Simulation summary

Formula, Symmetry, Case, Theory, Result
HfTa5N6, P-3m1, -, r²SCAN, lattice parameter along the a axis 2.929 Å; lattice parameter c 17.66 Å
Heusler MnCo2Si, -, "In at the Co position, doped with 6.25% indium", LDA, electronic DOS in a window of about ±0.4 eV centered on the Fermi energy 0.616 states/eV per atom; spin polarisation near the Fermi level -6.98 %; total spin moment m_s of the cell 39.67 μ_B; maximum spin magnetic moment on a single atom 2.900 μ_B
TaCo3Al2, P4/mmm, -, MACE-MPA-0 (machine-learned potential), average volume per atom 13 Å3/atom
KICl2, R-3m, -, M05-2X, calculated widest DOS gap near the Fermi level E_F 6.314 eV; calculated energy of the lowest unoccupied state relative to the highest occupied state 6.314 eV